Computed values

We ran HSE06 on Ni(Al) in wurtzite AlN in P6_3mc and found that its (+/0) defect level above the top of the valence band is 0.23 eV, its (+/0) defect level below the bottom of the conduction band is 5.37 eV, its (0/-) defect level above the top of the valence band is 2.18 eV, its (0/-) defect level below the bottom of the conduction band is 3.42 eV, its (-/2-) defect level above the top of the valence band is 4.74 eV and its (-/2-) defect level below the bottom of the conduction band is 0.86 eV.

When electron self-trapping in Ga2 S2 Te1 in I4_1md is calculated with r2SCAN+rVV10, the energy gain of the trapped state over the delocalized state is 0.01 eV, the E_c − E_t is 0.82 eV, the distortion energy E_dist is 0.81 eV and the activation energy for hopping is 0.01 eV.

We ran r2SCAN on the (102) facet of La2 Pd1 Pt1 Zn4 in Amm2 (outermost layer half a layer of La, subsurface Zn and PdZn) and found that its work function Φ is 3.46 eV.

When Sb(Te) in In1 Si1 Te1 in R-3m (growth conditions giving the lowest defect formation energy) is calculated with r2SCAN+rVV10 with HSE06 band edges, the formation energy with the Fermi level at midgap is 0.66 eV.

We ran HSE06 on diffusion of interstitial vanadium in Se2 W1 in P6_3/mmc (bulk 2H, q = +2, unpaired electrons: 3) (remark: r2SCAN's barrier changed by -0.15 eV from the smaller supercell to the larger, so it may not be converged in the cell's size; In r2SCAN, at the lowest form or the saddle, the supercell's whole layers have slid past each other by 0.3 Å, which one atom in a real crystal can't cause, so the real barrier may differ) and found that its 2D migration barrier in the (0 0 1) plane is 1.31 eV.

When the (10-1) surface of BaP2 in P21/c (ending in Ba over Ba and P, from the bulk band edges) is calculated with r2SCAN+rVV10, the ionisation energy is 3.12 eV.

We ran r2SCAN on neutral V(Ag) in triclinic Ag2Mo2O7 (Wyckoff 2i, x = 0.21, y = 0.21, z = 0.23, silver-rich growth) and found that its formation energy before relaxation is 1.45 eV.

We ran r2SCAN+rVV10 on the (101) surface of UO2(SeO3) in P21/m (ending in 2 O over 2 O and O) and found that its displacement of surface oxygen atoms away from the middle of the slab is 0.18 Å.

When the (001) facet of Cu1 O2 Zr4 in Cmcm (outermost layer half a layer of Zr, subsurface O) is calculated with r2SCAN, the surface energy is 1.63 J/m^2.

When the (110) facet of Au1 O1 Rb1 in I4/mmm (outermost layer Rb2AuO2, subsurface 2 Au) is calculated with r2SCAN, the isotropic surface stress f (tensile positive) is 0.5 N/m.

When the (010) facet of Ni3 Pt1 in Pmmm (outermost layer 2 Ni, subsurface NiPt) is calculated with r2SCAN, the work function Φ is 4.85 eV.

When the (10-1) facet of As3 S6 Sc1 in P2_1/m (outermost layer As, subsurface S and S) is calculated with r2SCAN+rVV10, the isotropic surface stress f (tensile positive) is 0.6 N/m.